Computed values

Q: What does rev-vdW-DF2 give for a nanosheet of ordered In₀.₅Ga₀.₅Se₀.₅Te₀.₅ (two layers, parallel, Se over a hollow) (remark: doubtful)?
A: The E_vac − E_CBM is 4.80 eV.

Task: estimate the LDA result for a nanosheet of tungsten dioxide (WO₂) (two layers, turned 180°, O over O).
Answer: E_vac − E_CBM 5.33 eV

Q: What does r2SCAN+D3(BJ) give for a nanosheet of lead iodide (PbI₂) (two layers, turned 180°, I over a deeper I)?
A: The E_vac − E_CBM is 3.73 eV.

Task: estimate the r2SCAN result for a sheet of Tl2O (two layers, parallel, Tl over O).
Answer: E_vac − E_CBM 3.88 eV

Q: What does HSE06 give for a nanosheet of indium monoselenide (InSe) (two layers, turned 180°, Se over Se)?
A: The E_vac − E_CBM is 4.23 eV.

Q: What does HSE06 give for a nanosheet of indium monotelluride (InTe) (two layers, turned 180°, Te over In)?
A: The E_vac − E_CBM is 3.85 eV.

Q: What does r2SCAN+rVV10 give for a sheet of InGaSe2 (two layers, turned 180°, Se over Se) (remark: doubtful)?
A: The E_vac − E_CBM is 4.59 eV.

Q: What does PBEsol give for a nanosheet of tungsten ditelluride (WTe₂)?
A: The E_vac − E_CBM is 3.58 eV.

Q: What does PBE give for a nanosheet of molybdenum ditelluride (MoTe₂) (two layers, turned 180°, Te over Mo)?
A: The E_vac − E_CBM is 3.85 eV.

Q: What does r2SCAN+D4 give for a nanosheet of ordered AlSe₀.₅S₀.₅ (two layers, parallel, Se over a hollow)?
A: The E_vac − E_CBM is 4.02 eV.

Q: What does PBE+D3(BJ) give for a nanosheet of antimony telluride (Sb₂Te₃) (two layers, turned 180°, Te over Sb) (remark: doubtful)?
A: The E_vac − E_CBM is 4.21 eV.

Task: estimate the optB88-vdW result for a nanosheet of indium monosulfide (InS).
Answer: E_vac − E_CBM 5.09 eV

Task: estimate the r2SCAN+D4 result for a nanosheet of magnesium chloride (MgCl₂).
Answer: E_vac − E_CBM 1.63 eV

Q: What does HSE06 give for a nanosheet of lead selenide (PbSe) (remark: doubtful)?
A: The E_vac − E_CBM is 4.22 eV.

Q: What does PW91 give for a nanosheet of WSeTe (two layers, turned 180°, Te over W) (remark: doubtful)?
A: The E_vac − E_CBM is 4.42 eV.

Task: estimate the LDA result for a nanosheet of bismuth telluride (Bi₂Te₃) (two layers, parallel, Te over a deeper Te).
Answer: E_vac − E_CBM 4.69 eV

Task: estimate the PBEsol+D3(BJ) result for a nanosheet of BiSbSe₂Te (two layers, turned 180°, Se over Se).
Answer: E_vac − E_CBM 4.59 eV

Task: estimate the HSE06@PBE result for a nanosheet of germanium selenide (GeSe) (two layers, parallel, Ge over Ge) (remark: doubtful).
Answer: E_vac − E_CBM 4.23 eV

Q: What does LDA give for a nanosheet of tin disulfide (SnS₂)?
A: The E_vac − E_CBM is 5.53 eV.

Task: estimate the LDA result for a nanosheet of molybdenum disulfide (MoS₂) (two layers, turned 180°, S over Mo).
Answer: E_vac − E_CBM 4.50 eV

Q: What does rev-vdW-DF2 give for a nanosheet of boron phosphide (BP) (two layers, turned 180°, B over B)?
A: The E_vac − E_CBM is 4.91 eV.

Task: estimate the HSE06+D3(BJ) result for a nanosheet of ordered In₀.₅Ga₀.₅S (two layers, parallel, S over Ga) (remark: doubtful).
Answer: E_vac − E_CBM 3.93 eV

Q: What does PBEsol+D3 give for a nanosheet of ordered In₀.₅Ga₀.₅Te (remark: doubtful)?
A: The E_vac − E_CBM is 3.91 eV.

Task: estimate the PBE+D3(BJ) result for a nanosheet of Sb₂Se₂Te (two layers, turned 180°, Se over Sb) (remark: doubtful).
Answer: E_vac − E_CBM 4.19 eV

Task: estimate the HSE03 result for a sheet of Sc2SeTe2 (remark: doubtful).
Answer: E_vac − E_CBM 4.52 eV

Q: What does HSE06 give for a nanosheet of MoSeTe (two layers, parallel, Te over Se) (remark: doubtful)?
A: The E_vac − E_CBM is 4.65 eV.

Q: What does PBE+D3(BJ) give for a sheet of SbGaSe2S (two layers, turned 180°, Se over Sb) (remark: doubtful)?
A: The E_vac − E_CBM is 4.87 eV.

Q: What does PBE0@PBE give for a sheet of HfSSe?
A: The E_vac − E_CBM is 4.34 eV.

Task: estimate the HSE06 result for a nanosheet of WSSe (two layers, parallel, S over a hollow) (remark: doubtful).
Answer: E_vac − E_CBM 3.14 eV

Q: What does PBEsol+D3 give for a nanosheet of cadmium chloride (CdCl₂) (two layers, parallel, Cl over a deeper Cl)?
A: The E_vac − E_CBM is 4.39 eV.

Task: estimate the r2SCAN+rVV10 result for a nanosheet of platinum diselenide (PtSe₂).
Answer: E_vac − E_CBM 4.40 eV

Q: What does PW91 give for a nanosheet of tungsten diselenide (WSe₂) (two layers, parallel, Se over a hollow) (remark: doubtful)?
A: The E_vac − E_CBM is 3.58 eV.